According to harmonic transition-state theory on optB88-vdW//rev-vdW-DF2, *SiH2F → *SiH2 + *F on the Co/Si-terminated CoSi(100) facet (remark: the same calculation in rev-vdW-DF2 missed its lab check on barriers) has a log10 of the forward rate constant in s⁻¹ (200 °C) of 7.4, a log10 of the forward rate constant in s⁻¹ (300 °C) of 8.3, a log10 of the forward rate constant in s⁻¹ (400 °C) of 8.9 and a log10 of the backward rate constant in s⁻¹ (300 °C, per site at unit coverages) of 10.9. At the CCSD(T)//PBE0-D3(BJ) level, the gas-phase reaction IrF5 → IrF4 + F (remark: not checked against measurements) shows a bond dissociation enthalpy at 298 K of 163.5 kJ/mol. At the ωB97X-D3(BJ) level, gaseous CHI3⁻ (doublet, anion of: triiodomethane) shows a largest I-C-I angle of 115 degrees. According to TASK, a Si vacancy near the interface of SiO2 on Si(001) under 1.5% biaxial tension (2.1 Å into the Si from interface 1, at a site bonded to 4 Si) (remark: one site in one model; the defect moves or rebonds away from this site; includes a wider rearrangement of the stack; a lower state of another sort isn't counted; the same calculation in HSE06 missed its lab check) has an effective correlation energy U (charge 0) of 0.70 eV and an effective correlation energy U (charge -1) of 0.47 eV. At the binary-encounter-Bethe (BEB) theory on Hartree-Fock orbitals with an ωB97M-V threshold level, gaseous Mo(O2CH)2 (name: bis(formato)molybdenum) (remark: not checked against measurements; Hartree-Fock's electronic state may differ from DFT's) shows a peak total electron-impact ionization cross section of 13.1 Å² and an electron energy at the peak of the ionization cross section of 94 eV. At the optB88-vdW//r2SCAN+rVV10 level, (tert-butylimido)tris(dimethylamido)tantalum adsorbed on a full inhibitor layer of (dimethylamino)trimethylsilane (bound by SiMe3(NMe2) → SiC5H14N* + ½ H2; 1.9 per nm²) on clean (0001) surface of ruthenium (1.57 nm² surface unit cell) (remark: not checked against measurements) shows a molecular adsorption energy (negative if bound) of -0.66 eV. At the ωB97M-V//ωB97X-D3(BJ) level, bond cleavage in gaseous SiCl(OH)⁻ yielding Si(OH)⁻ and a neutral Cl atom (remark: not checked against measurements) shows a dissociation energy at 0 K of 4.75 eV. At the RPBE ΔSCF on r2SCAN+rVV10 geometries level, a surface Ta atom (bonded to 5 N, and to Si of the adsorbate; 0.6 Å below the adsorbate-free surface's top heavy atom) beside reacted SiH2I2 (split into H2ISi (on Ta) and I (on Ta)) on uncovered, distorted (100) face of TaN in its cubic phase (surface concentration Γ = 0.65 nm⁻²) (remark: its lab check passed, but had no case like this; the thin slab distorts; the surface is metastable, as it has a lower form; the slab is probably too thin, so it may be 0.4 eV off; its calibration, in a metal, may not carry over; other products may be lower) shows a core-level Ta 4f7/2 binding energy (from the Fermi level, calibrated to one measured line) of 23.60 eV. According to scalar-relativistic CCSD(T), a single gas-phase pair of neutral Si and Mn atoms (zero of energy at infinitely separated atoms, lowest electronic state obtained) (remark: not checked against measurements) has an interaction energy (1 Å apart) of 61.46 eV, an interaction energy (1.4 Å apart) of 10.37 eV, an interaction energy (1.5 Å apart) of 6.480 eV, an interaction energy (1.6 Å apart) of 3.761 eV, an interaction energy (1.8 Å apart) of 0.682 eV and an interaction energy (2 Å apart) of -0.709 eV. According to r2SCAN+rVV10, La-doped layered hexagonal Al0.67Sc0.33N (4.17% of cation sites, layers held flat) (σ = 0, single SQS configuration, Al30Sc16La2N48) (remark: not checked against measurements) has a lattice constant a of 3.465 Å and a lattice constant c of 4.376 Å. According to transition-state theory on RPBE with r2SCAN+rVV10's prefactor, an isolated Mo adatom on Cu(111) with 25% Pd in the top layer (remark: not checked against measurements; the added element's arrangement is assumed) has a rate per path of hopping in the easiest direction (25 °C) of 5.1e+10 s⁻¹. According to r2SCAN, an O atom (bonded to 1 Ga and 2 Zn; 2.77 Å from the defect) at interstitial H (charge -1; as H on metal; nearest metals Zn at 1.7 Å, Zn at 1.7 Å, Zn at 2.8 Å, Ga at 2.8 Å and Zn at 3.1 Å) in amorphous gallium zinc oxide with an atomic Ga:Zn ratio of 1:2 (remark: not checked against measurements; a learned potential made the glass; usually not the lowest form at this charge; without the cell's charged background, about 0.2 eV higher per unit of positive charge; with the core hole its sign may differ) has an initial-state O 1s binding-energy shift (relative to its element's mean in the defect-free film) of -0.35 eV and an initial-state O 1s binding-energy shift (relative to the same atom without the defect) of -0.17 eV.